Simulation summary

Al4 Co2 Fe1 in I4mm by DFT-r2SCAN => density ρ 5.125 g/cm3, avg. NN distance rNN 2.488 angstrom, unit-cell parameter a 2.771 angstrom, unit cell dimension c 23.77 angstrom, average distance from the Fe site to its 12 nearest neighbors 2.582 angstrom